Within DFT-HSE06, C-site Ge (next to 6 Ti) in trigonal HfTiGaC (space group P-3m1, No. 164) (1 out of 8) is found to have a mean density of states in a window of roughly ±0.4 eV centred on E$_{F}$ of 0.288 states/eV per atom. The (101) surface of Zr5Mo (space group P4/mmm) (9.5 Å film) was studied in DFT-PBEsol, where its work function equals 3.42 eV. Within DFT-r2SCAN, the (1 0 0) tetragonal Hf$_{3}$Se surface (space group I-4, No. 82) (10.8 Å thick film) is found to have a work function of 3.33 eV. The (100) surface of CaAuCuGe2 (space group I-4m2) (10.6 Å film) was studied in DFT-PBEsol, where its mean density of states in a window of roughly ±0.2 eV centred on E$_{F}$ equals 0.450 states/eV per atom. Within DFT-r2SCAN, the (1 1 0) tetragonal HgZnSe$_{2}$ surface (space group I-42d, No. 122) (6.3 Å thick film) is found to have a γ$_{surf}$ of 0.32 J/m^2. Within r2SCAN+rVV10, the (11-20) surface of Sn3Ge4C (space group P3m1) (6.1 Å film) is found to have a γ$_{surf}$ of 0.67 J/m^2. Within DFT-PBEsol, the (010) surface of SrLaCuSe3 (space group P21/m) (4.1 Å film) is found to have a theoretical minimum direct band gap of 1.764 eV. Within DFT-r2SCAN, Zn-site Cd in tetragonal Y$_{3}$Zn (space group P4/mmm, No. 123) (1 out of 8) is found to have an a-axis length of 3.588 Å, a length of lattice vector c of 8.851 Å, a mean dopant–neighbour distance over the 8 closest atoms of 3.155 Å and a volume change per atom of 0.808 %.